Simulation summary

TlVWCl6 (P3m1) | r2SCAN+U | total magnetic moment per atom: 0.0 μB/atom
MnNiBe (P63/mmc) | r2SCAN | total magnetic moment per atom: 0.0 μB/atom
Lu2ScAu2 (P4/mbm) | LDA | total magnetic moment per atom: 0.0 μB/atom
thorium silicate (ThSiO4) (I4_1/amd) | PBE | total magnetic moment per atom: 0.0 μB/atom
Sr3Al2N4 (Pnna) | HSE06 | total magnetic moment per atom: 0.0 μB/atom
sodium lutetium fluoride (NaLuF4) (P3) | r2SCAN0 | total magnetic moment per atom: 0.0 μB/atom
Zr3Be5Zn (R32) | r2SCAN | total magnetic moment per atom: 0.0 μB/atom
θ-CuGa2 | r2SCAN | total magnetic moment per atom: 0.0 μB/atom
orthorhombic dichromium boride | PBE | total magnetic moment per atom: 0.0 μB/atom
MnWCl7 (P1) | r2SCAN+rVV10 | total magnetic moment per atom: 0.0 μB/atom
MnGaSi (P4/nmm) | r2SCAN | total magnetic moment per atom: 0.0 μB/atom
KSbSe2 (C2/c) | HSEsol | total magnetic moment per atom: 0.0 μB/atom
ZrBrCl2 (Pmmn) | r2SCAN+rVV10 | total magnetic moment per atom: 0.0 μB/atom
ErRh2Ge2 (I4/mmm) | PBE (remark: 4f moments left out) | total magnetic moment per atom: 0.0 μB/atom
Ho2PoS2 (Immm) | r2SCAN+rVV10 (remark: 4f moments left out) | total magnetic moment per atom: 0.0 μB/atom
kalistrontite (potassium strontium sulfate) | r2SCAN+rVV10 | total magnetic moment per atom: 0.0 μB/atom
TlCu(CN)2 (P4/mmm) | r2SCAN | total magnetic moment per atom: 0.0 μB/atom
Cs2AsBrCl4 (Cm) | r2SCAN+rVV10 | total magnetic moment per atom: 0.0 μB/atom
LuAuSe2 (P21/c) | r2SCAN+rVV10 | total magnetic moment per atom: 0.0 μB/atom
Pd6CuAl (P4/mmm) | r2SCAN | total magnetic moment per atom: 0.0 μB/atom
FeBe5 (F-43m) | PBE | total magnetic moment per atom: 0.2 μB/atom
K2NiI2Br2 (I4/mmm) | r2SCAN+rVV10 | total magnetic moment per atom: 0.0 μB/atom
Rb9V2P4F5 (Cmme) | r2SCAN (remark: the magnetic order is undecided) | total magnetic moment per atom: 0.1 μB/atom
IrSCl3 (C2) | r2SCAN+rVV10 | total magnetic moment per atom: 0.0 μB/atom
Zr3Rh4Ge4 (Immm) | r2SCAN | total magnetic moment per atom: 0.0 μB/atom
KLaNb2O7 (Amm2) | r2SCAN | total magnetic moment per atom: 0.0 μB/atom
AgF2 (Cmce) | r2SCANh | total magnetic moment per atom: 0.0 μB/atom
perovskite thulium cobaltite | PBE (remark: 4f moments left out) | total magnetic moment per atom: 0.0 μB/atom
Ti2Nb2S5 (R3m) | r2SCAN+D4 | total magnetic moment per atom: 0.0 μB/atom
KBiNi2O4 (P4/mmm) | r2SCAN+rVV10 | total magnetic moment per atom: 0.0 μB/atom
SrAu2Zn2 (I4/mmm) | r2SCAN | total magnetic moment per atom: 0.0 μB/atom
Ti2CoB2 (P4/mbm) | r2SCAN | total magnetic moment per atom: 0.2 μB/atom